{"compound": "InGaZnO₄ (amorphous, quench rate = 270 K/ps)", "system": "O atom (bonded to 1 In, 2 Ga and 1 Zn; 2.96 Å from the defect) at interstitial H (charge -1; as H on metal; nearest metals Zn at 1.7 Å, In at 1.9 Å, Zn at 2.6 Å, Ga at 2.8 Å and Ga at 3.0 Å)", "method": "DFT (r2SCAN)", "remark": "not checked against measurements; a learned potential made the glass; usually not the lowest form at this charge; without the cell's charged background, about 0.2 eV higher per unit of positive charge; with the core hole its sign may differ", "initial-state O 1s binding-energy shift (relative to its element's mean in the defect-free film) [eV]": 0.25, "initial-state O 1s binding-energy shift (relative to the same atom without the defect) [eV]": -0.04}